With r²SCAN+rVV10, we obtain for C₈H₉NO in P1̄ a ΔHf of -0.17 eV atom⁻¹.

With r2SCAN, we obtain for Ti6Nb2V in C2/m a minimum Ti–V interatomic distance of 2.72 angstrom, a minimum Ti–Nb interatomic distance of 2.77 angstrom, a shortest Ti–Ti distance of 2.79 angstrom and a shortest Nb–Nb distance of 2.81 angstrom.